DFT results

Crystal; Space group; Case; Theory; Calculated bandgap [eV]
STeW; R3m, rhombohedral; R3m ordering, 40% unlike pairs; HSE06+D3(BJ); 0.93